DFT results

crystal & system & theory & remark & activation barrier from the adsorbed reactant [eV] \\
\hline
reaction Ru(cyclo[C(CHCH3)CHCHCHCH])(dmpd)* → Ru(dmpd)* + cyclo[C(CHCH3)CHCHCHCH]* on Ru(0001) & dmpd: 2,4-dimethylpentadienyl & optB88-vdW//rev-vdW-DF2 & the same calculation in rev-vdW-DF2 missed its lab check; the barrier may be far too high, as the path may not begin at the reactant's lowest pose & 0.64 \\
dissociation step NH(a) → H(a) + N(a) on Ni$_2$Si(100) (δ phase, Ni termination, b < a < c) & - & r2SCAN+rVV10//rev-vdW-DF2 & the same calculation in rev-vdW-DF2 missed its lab check & 1.49 \\